formula  space group  case  method  remark  result
vitreous AlN  -  reaction Al-N + HF → Al-F + H-N of one molecule with one Al-N bond, at one 1.99 Å bond picked as typical, with the attacked Al bonded to 4 N, and the leaving N to 4 Al at angles of 102°, 103° and 126° to the bond, in the product  r2SCAN+rVV10  a learned potential made the glass; other bonds change too; the molecule falls apart with no barrier  attacked-Al Bader charge 2.43 e; Bader charge on the leaving N atom -1.96 e; net atomic charge of the molecule's F from Bader analysis -0.94 e; net Bader charge on the transferring H 0.30 e
CoAl  Pm-3m  free-standing 1.2 nm thick (110) film, 6 atomic layers, with 8.9 O atoms/nm² adsorbed in an ordered layer on the top face, 300 K, current along [001]  r2SCAN on rescaled PBEsol geometries  not checked against measurements  ballistic conductance per unit width at E − E$_{F}$ = -0.2 eV 10.6 G₀/nm; ballistic conductance per unit width at E − E$_{F}$ = -0.1 eV 10.7 G₀/nm; ballistic conductance per unit width at E − E$_{F}$ = +0.1 eV 9.59 G₀/nm; ballistic conductance per unit width at E − E$_{F}$ = +0.2 eV 9.48 G₀/nm
Ti-doped m-Hf$_{0.5}$Zr$_{0.5}$O$_{2}$ (P21/c), 25 cat% Ti  -  0 GPa, Hf$_{12}$Zr$_{12}$Ti$_{8}$O$_{64}$ quasirandom supercell, single configuration  HSE06  -  average clamped static dielectric constant 23.2; minimum principal value of the static relative permittivity tensor at fixed strain 17.4; middle eigenvalue of the static dielectric tensor at fixed strain 22.4; largest principal static dielectric constant at fixed strain 29.8
conversion of the ring species cyclo[CH$_{2}$CH$_{2}$CH$_{2}$CH$_{2}$CH$_{2}$CH$_{2}$]* to cyclo[CH$_{2}$CH$_{2}$CH$_{2}$CH$_{2}$CH$_{2}$CH]* with release of H* onto W(110)  -  -  r2SCAN+rVV10//rev-vdW-DF2  the same calculation in rev-vdW-DF2 missed its lab check  forward barrier E$_{a}$,fwd, referenced to the adsorbed reactant 0.64 eV; E$_{TS}$ − E(gas-phase reactant) -0.12 eV
the reaction Ir(Me-amd)(CO)* → Ir(CO)* + Me-amd* on Ir(111)  -  Me-amd: N,N'-dimethylacetamidinate  r2SCAN+rVV10//rev-vdW-DF2  the same calculation in rev-vdW-DF2 missed its lab check  forward barrier E$_{a}$,fwd, referenced to the adsorbed reactant 0.27 eV
uncovered (111) face of rhodium  -  C atom (bonded to 3 H and N; one of 8 alike) of intact adsorbed Sn(NMe2)4, surface coverage 1.01 nm⁻²  RPBE ΔSCF on r2SCAN+rVV10 geometries  not checked against measurements; partly dissociated, with a bond stretched by over 18%; at best metastable, as a reacted form is lower; the hole is probably overscreened in this small cell; a charge-transfer final state, so the main line may lie higher  ΔBE(C 1s) relative to C bound to 3 H and N in TDMASn vapor after adding the pre-adsorption work function φ -0.74 eV
uncovered (111) face of copper  -  N atom (in C2H6N; bonded to 2 C, and to 2 Cu of the surface) of the adsorbed product of the step Ti(NMe2)4 → Ti(NMe2)3* + NMe2*, surface coverage 1.14 nm⁻²  r2SCAN ΔSCF on r2SCAN+rVV10 geometries  its lab check passed, but had no case like this; the product may have lower forms  nitrogen 1s electron binding energy below the Fermi level after calibration against a single experimental peak 397.73 eV
SnO2 (P42/mnm) with Nb on 4.17% of the Sn sites (1.1×10²¹ cm⁻³)  -  periodic array of neutral dopants, at the undoped r2SCAN lattice, no spin-orbit coupling  HSE06 on r2SCAN geometries  not checked against measurements  net magnetic moment per dopant 1 μB; atom-resolved magnetic moment M(Nb) 0.76 μB; spin moment on the atoms adjacent to Nb -0.06 μB
the gas-phase dissociative electron attachment e⁻ + EtSH → C2H5 + SH⁻  -  parent molecule: ethanethiol  r2SCAN-D4//ωB97X-D3(BJ)  not checked against measurements  minimum energy thermochemically required for the reaction at 0 K 0.67 eV
4H-SiC  -  B at an interstitial site ($\mathrm{B_{i}}$), total magnetic moment 0 μB for q = +1 and 1 μB for q = 0, metastable configuration at q = +1  r2SCAN  one charge is never the lowest (negative U); such barriers missed their lab check, and real ones can be far lower  classical barrier to electron trapping by the defect in charge state +1, from configuration-coordinate curves 0.36 eV; ΔE$_{b}$ for e⁻ capture (Marcus), initial charge state +1 0.13 eV; hole capture barrier E$_{b}$ (classical, CCD, initial charge state q = 0) 0.58 eV; hole capture barrier from Marcus theory (initial charge state 0) 0.77 eV
hydrogen interstitial (H_i) in a-InGaZnO$_{4}$ quenched at a rate of 270 K/ps  -  mean over samples  DD-PBE0  a learned potential made the glass; not checked against measurements; some of its traps are shallow in r2SCAN, and may ionise in a larger cell  energy separation E$_{C}$ − E$_{T}$ for the +1/-1 transition between the lowest-energy sites of the two charge states -0.04 eV
amorphous Si2N2O with 1.7 NH2, 3.4 OH and 3.4 NH per nm²  -  etch step (*NH)2(*O)SiF + H2O(g) → (*NH)(*O)SiF(OH) + *NH2 (H2O breaking the Si-N back bond), at the Si that starts bonded to F at 1.59, O at 1.64, N at 1.69 and N at 1.71 Å, whose 1.71 Å bond breaks, 1.18 nm² cell  RPBE//r2SCAN+rVV10  r2SCAN+rVV10 missed its lab check on barriers; its edge-sharing tetrahedra may be unusually reactive; one patch of a glass that a learned potential made; one site of one small amorphous model; the surface is metastable, as it has a lower form  activation energy from the adsorbed state 1.33 eV; E(TS) − E(separated reactants) 1.27 eV; activation energy of the reverse reaction 1.62 eV
surface reaction MoF* + H* = Mo* + HF* on the (321) facet of Mo  -  -  rev-vdW-DF2  -  transition-state Mo–F bond length for the bond being broken 3.87 Å; fluorine-hydrogen distance in the activated complex (bond being formed) 1.15 Å; magnitude of the imaginary frequency at the transition state in the rigid-slab approximation 828 cm⁻¹; net adsorbate charge at the transition state from Bader analysis -0.56 e; ΔE$_{ZPE}$‡ for the forward reaction -0.08 eV
bare Si(100), with buckled dimers (p(2×2))  -  surface Si atom (bonded to 3 Si, and to W of the adsorbate; 0.1 Å below the adsorbate-free surface's top heavy atom) beside reacted W(CO)6 (split into C5O5W (on Si) and CO (on Si)), coverage 0.85 per nm²  r2SCAN ΔSCF on r2SCAN+rVV10 geometries  its lab check passed, but had no case like this; other products may be lower  Si 2p3/2 XPS peak position on a binding-energy scale zeroed at the adsorbate-free surface's vacuum level and calibrated with one measured line 104.51 eV; E$_{B}$(Si 2p3/2) − E$_{B}$(substrate Si 2p3/2) 0.27 eV; ΔBE_initial(Si 2p3/2) vs. substrate peak 0.31 eV; core-hole screening contribution to the Si 2p3/2 BE shift relative to the substrate signal -0.04 eV
ZrO$_{2}$ (polar orthorhombic Pca2₁) doped with Gd on 6.25% of the cation sublattice and charge-balanced by vacancies on 1.56% of O sites  -  film orientation (111), biaxial strain +2%, one Zr$_{30}$Gd$_{2}$O$_{63}$ SQS, switching path: uniform, via tetragonal  r2SCAN+rVV10  the tetragonal structure is distorted  mean anion travel with respect to the cation sublattice 0.463 Å; mean effective charge of an anion over its switching displacement -1.99 e
α-quartz SiO$_{2}$  P3$_{2}$21  Si-site Be ($\mathrm{Be_{Si}}$), lowest formation energy configuration for each q  HSE06  not checked against measurements  trace of the relaxation volume tensor for q = -2, E$_{F}$ at the VBM -1.5 Å³; relaxation volume in charge state -2 with the Fermi level at the conduction band minimum -35.1 Å³; strain derivative of the defect formation energy, dE_f/dε, for biaxial tension in the (001) plane, q = -2, E$_{F}$ at the VBM -7 meV/%; formation energy change per unit tensile strain under [100] uniaxial stress, q = -2, E$_{F}$ at the valence band maximum -3 meV/%